compound & case & method & remark & result \\
\hline
antipolar orthorhombic (Pbca) HfO2 with Sr on 3.12% of the cation sites and compensating vacancies on 1.56% of the O sites & clamped to the polar phase's (001) plane at +1% biaxial strain, in its own lowest orientation, one quasi-random Hf31SrO63 cell & r2SCAN+rVV10 & - & effective coordination number of Sr 6.3; mean bond length of Sr 2.467 Å; effective coordination number of Hf 6.7; mean bond length of Hf 2.133 Å; effective coordination number of O 3.4; mean bond length of O 2.133 Å \\
Ruddlesden-Popper Sr$_2$TiO$_4$ in which La occupies 2 of the Sr sites and Al occupies 2 of the Ti sites in each 4-formula-unit cell & lowest arrangement found, stress-free, space group Pmma & r2SCAN+rVV10 & not checked against measurements & effective coordination number of Sr 8.8; largest displacement of Sr from its ideal site 0.07 Å; mean bond length of Al 1.879 Å; shortest bond of Al 1.868 Å; effective coordination number of Al 5.2; largest displacement of Al from its ideal site 0.12 Å \\
monoclinic P21/c HfO$_2$ with 6.25% cation-site Sr doping and 3.12% of O sites vacant for charge compensation & clamped to the polar phase's (001) plane at +2% biaxial strain, in its own lowest orientation, one quasi-random Hf30Sr2O62 cell & r2SCAN+rVV10 & - & effective coordination number of Sr 5.9; mean bond length of Sr 2.401 Å; effective coordination number of Hf 6.4; mean bond length of Hf 2.115 Å; effective coordination number of O 3.3; mean bond length of O 2.122 Å \\
polar orthorhombic (Pca21) Hf0.5Zr0.5O2 with Sr on 3.12% of the cation sites and compensating vacancies on 1.56% of the O sites & (001) film at +1% biaxial strain, one quasi-random Zr16Hf15SrO63 cell & r2SCAN+rVV10 & - & effective coordination number of Sr 6.3; mean bond length of Sr 2.451 Å; effective coordination number of Hf 6.6; mean bond length of Hf 2.135 Å; effective coordination number of Zr 6.6; mean bond length of Zr 2.149 Å \\
cell of 16 MgO formula units in the NaCl structure with 4 Sr substituting for Mg & one quasi-random cell, stress-free, space group P1 & r2SCAN+rVV10 & not checked against measurements & effective coordination number of Sr 5.8; largest displacement of Sr from its ideal site 0.11 Å; largest displacement of O from its ideal site 0.37 Å \\
strontium-doped tetragonal ZrO$_2$ (space group P42/nmc) with Sr on 3.12% of its cation sites and compensating vacancies on 1.56% of its O sites & clamped to the polar phase's (111) plane at -3% biaxial strain, in its own lowest orientation, one quasi-random Zr31SrO63 cell & r2SCAN+rVV10 & the tetragonal cell is distorted, and is tetragonal only on average & effective coordination number of Sr 6.8; mean bond length of Sr 2.447 Å; effective coordination number of Zr 6.4; mean bond length of Zr 2.134 Å; effective coordination number of O 3.2; mean bond length of O 2.139 Å \\
perovskite-type SrTiO$_3$ in which barium replaces 1 of the strontium atoms in 4 formula units & (111) film clamped to the lattice of SrRuO3, space group Pm & r2SCAN+rVV10 & not checked against measurements; for one orientation of the dopants & effective coordination number of Sr 11.9; largest displacement of Sr from its ideal site 0.08 Å; mean bond length of Ti 1.951 Å; shortest bond of Ti 1.895 Å; effective coordination number of Ti 5.8; largest displacement of Ti from its ideal site 0.10 Å \\